First-principles data

According to r2SCAN ΔSCF on r2SCAN+rVV10 geometries, a surface Hf atom (bonded to 5 O, and to N of the adsorbate; 0.8 Å below the adsorbate-free surface's top heavy atom) beside reacted SiH(NMe2)3 (split into C4H13N2Si (on Hf and O) and C2H6N (on Hf)) on pristine (001) facet of m-HfO2 (0.95 nm⁻² coverage) (remark: its lab check passed, but had no case like this; the surface is metastable, as it has a lower form; other products may be lower; less sure for a transition metal in a compound) has a ΔBE(Hf 4f7/2) vs. the substrate peak of -0.20 eV, an initial-state part of BE(Hf 4f7/2) − BE(substrate Hf 4f7/2) of -0.20 eV and a final-state (screening) contribution to the Hf 4f7/2 binding energy shift from the substrate line of 0.00 eV.